Simulation summary

Task: estimate the r²SCAN+rVV10//rev-vdW-DF2 result for *Al(CH3)2F → *Al(CH3)2 + *F over Ru(0001) (remark: the same calculation in rev-vdW-DF2 missed its lab check; only an estimate, as no saddle converged; a reactant or product has no intact minimum).
Answer: transition-state energy relative to the gas-phase reactant -1.10 eV

Task: estimate the PBE0-D3(BJ)//ωB97X-D3(BJ) result for the Zn(CH2)(CH3) + H2 abstraction channel of the gas-phase H + Zn(CH3)2 reaction (remark: the same calculation in ωB97M-V missed its lab check on activation energies).
Answer: enthalpy of activation at 298 K (doublet pathway, from separated reactants) 21.4 kJ mol⁻¹

Task: estimate the r²SCAN-D4//ωB97X-D3(BJ) result for the process e⁻ + Mo(CO)5(PF3) → Mo(CO)5 + PF3⁻ (dissociative attachment, gas phase) (remark: not checked against measurements).
Answer: thermochemical threshold at 0 K 1.76 eV

Task: estimate the PBE0-D3(BJ)/SMD//B3LYP-D4 result for the reaction of Si(NH2)3(NHBH2) with H2O in water to give BH2(NH2) and Si(OH)(NH2)3 (un-ionized molecules at 1 M in pure water, without explicit solvation) (remark: checked against only a few measurements).
Answer: G(products) − G(reactants) at 25 °C -55.0 kJ mol⁻¹

Q: What does r²SCAN+rVV10//rev-vdW-DF2 give for the reaction Ir(hfac)(CO)2* + O* → Ir(CO)2* + CF3C(O)2CHC(CF3)O* on Ir(211) (hfac: hexafluoroacetylacetonate) (remark: the same calculation in rev-vdW-DF2 missed its lab check; the path may rise further; only an estimate, as no saddle converged)?
A: The Ea relative to separately adsorbed reactants is 1.84 eV.

Task: estimate the r²SCAN result for N on O's site in amorphous In-Ga-Zn oxide (In:Ga:Zn = 5:1:6) (at an O site originally bonded to Ga at 1.83 Å, Zn at 1.90 Å, In at 2.20 Å) (remark: a learned potential made the glass; not checked against measurements, and a related check on crystals missed; one site in one model).
Answer: transition level ε(-1/+1) measured from the VBM 1.02 eV

Task: estimate the optB88-vdW on rev-vdW-DF2 geometries result for an ordered monolayer of the thiol C2H6S (R-SH → RS* + ½ H2, R = ethyl) on clean Cu(111) (Γ = 4.55 molecules nm⁻², 1/cell) (remark: not checked against measurements; without the metal adatoms that real thiolates bind).
Answer: reaction energy per molecule relative to the uncoated surface and gas-phase molecules (negative = favorable) -1.25 eV

Task: estimate the LDA result for Mg/W co-substituted Hf0.5Zr0.5O2 (monoclinic, P21/c) with cation fractions of 3.12% and 3.12%, respectively (cell and ions relaxed to zero stress, single Hf15Zr15MgWO64 SQS cell) (remark: not checked against measurements).
Answer: shortest axis of the pseudocubic unit cell 5.058 Å, second-longest pseudocubic lattice parameter 5.150 Å and largest of the three pseudocubic cell lengths 5.217 Å

Q: What does RPBE give for alpha-ThSi2-type LaSi2 (remark: not checked against measurements)?
A: The electron-phonon interaction constant lambda is 0.570, the λtr (∥ a) is 0.561, the transport EPC constant λtr (c axis) is 0.540 and the logarithmically averaged phonon energy ħω_log is 18.6 meV.

Q: What does r²SCAN give for an O atom (bonded to 4 Zn at 1.88 to 2.33 Å) in amorphous In-Ga-Zn-O (In:Ga:Zn = 1:2:1) (no defects, quench #3) (remark: such values missed their lab check; a learned potential made the glass)?
A: The oxygen-17 quadrupolar coupling C_Q is 2.45 MHz and the asymmetry parameter η of the electric field gradient tensor is 0.69.

Task: estimate the PBEsol result for Mo on Si's site in 4H-SiC (P63mc) (4H polytype, quasi-cubic (k) Si site, neutral, 2 unpaired electrons) (remark: from a small supercell, whose images affect the defect strongly).
Answer: Mo–C distance to the 3 nearest C neighbors 2.01 Å, harmonic molybdenum–carbon stretch constant for the 3 closest carbon atoms 12.8 eV/Å², d(Mo–C) for the 4th nearest C atom 2.06 Å and bond-stretching force constant k between Mo and its 4th closest C atom 9.8 eV/Å²

Task: estimate the scalar-relativistic PBE0 result for a free pair of neutral selenium and lead atoms (unrestricted formalism, lowest electronic state obtained) (remark: unlike r2SCAN's).
Answer: number of spin-up minus spin-down electrons with the atoms 0.5 Å apart 2